PBEsol on r2SCAN geometries predicts that yttrium diffusion via vacancies in Ti2CN [I4_1/amd] (ordered alloy, substitutional on the Ti site, paired with a Ti vacancy) (remark: not checked against measurements; activation energies built on it missed their lab check) has a barrier to long-range 3D migration of 4.46 eV and a peak energy of the highest impurity–vacancy exchange step, measured from the most strongly bound impurity–vacancy pair of 4.19 eV. RPBE on r2SCAN geometries predicts that Li migration by the vacancy mechanism in Ti2AlC [P63/mmc] (on Al's site, paired with a vacancy of Al) (remark: not checked against measurements; a structure wasn't relaxed in its final electronic state; activation energies built on it missed their lab check) has a migration energy in the (001) plane of 0.75 eV and a peak energy of the highest impurity–vacancy exchange step, measured from the most strongly bound impurity–vacancy pair of 0.45 eV. r2SCAN predicts that the beryllium–vacancy pair moving on the magnesium sublattice in rock-salt MgO (path: the lowest for long-range travel, charge -2) (remark: not checked against measurements) has a migration energy of 1.97 eV. PBEsol gives diffusion of the pair of substitutional Mn and a vacancy on Ti sites in bulk C54 TiSi2 (remark: not checked against measurements) an Em of 4.12 eV. RPBE on r2SCAN geometries predicts that cadmium diffusion via vacancies in Mo3Al [Pm-3n] (substitutional on the Mo site, paired with V_Mo) (remark: not checked against measurements; an upper bound; activation energies built on it missed their lab check) has an activation energy for migration in the [010] direction of 3.75 eV, an upper bound on the 3D migration barrier of 4.18 eV and a peak energy of the highest impurity–vacancy exchange step, measured from the most strongly bound impurity–vacancy pair of 2.41 eV. PBEsol on r2SCAN geometries predicts that tin diffusion via vacancies in OsAl [Pm-3m] (substitutional on the Al site, paired with V_Al) (remark: not checked against measurements; an upper bound; activation energies built on it missed their lab check) has a barrier to long-range 3D migration of 4.12 eV and a peak energy of the highest impurity–vacancy exchange step, measured from the most strongly bound impurity–vacancy pair of 3.68 eV. RPBE gives diffusion of the pair of substitutional Cl and a vacancy on Si sites along the coincidence interface of tetragonal MoSi2(110) with Ti-terminated TiN(111) (4:9 coincidence cell, rotation angle 0.1°, TiN strained by 0.9% and 0.6%) (remark: the same calculation in r2SCAN missed its lab check; an idealized interface) a migration barrier Em, [-111] direction of 3.46 eV, an Ea for in-plane migration perpendicular to [-111] of 3.46 eV, a lowest-direction migration energy relative to bulk of 2.09 eV and a migration barrier in the easiest direction minus the bulk's, plus the segregation energy of -0.16 eV. RPBE on r2SCAN geometries gives Cr_i diffusion in NbN [P-6m2] (remark: not checked against measurements) a barrier to long-range 3D migration of 2.75 eV and a transition-state solution energy of Cr, highest saddle, vs. elemental bulk Cr of 10.07 eV. HSE06 predicts that Br_i diffusion in zinc-blende GaAs [F-43m] (path: the lowest for long-range travel, charge +1) has a migration energy of 1.10 eV. PBEsol on r2SCAN geometries predicts that Re_i diffusion in Ta2AlC [P6_3/mmc] (remark: not checked against measurements) has a migration energy in the (001) plane of 1.13 eV, an upper bound on the 3D migration barrier of 8.70 eV and a transition-state solution energy of Re, highest saddle, vs. elemental bulk Re of 3.49 eV. PBEsol gives diffusion of the Si self-interstitial along the coincidence interface of Si-terminated NiSi2(111) with Ta-terminated WC-type TaN(0001) (7:12 coincidence cell, rotation angle 10.9°, TaN strained by -1% and -1%) (remark: the same calculation in r2SCAN missed its lab check; an idealized interface; a path might leave an antisite behind) a migration barrier Em, [-101] direction of 1.80 eV and a migration barrier Em, [1-21] direction of 1.80 eV. PBEsol on r2SCAN geometries predicts that Cd_i diffusion in Ta4N5 [I4/m] (remark: not checked against measurements; a lower path may be missing) has an activation energy for migration in the [001] direction of 4.37 eV, an upper bound on the 3D migration barrier of 5.41 eV and a transition-state solution energy of Cd, highest saddle, vs. elemental bulk Cd of 8.69 eV.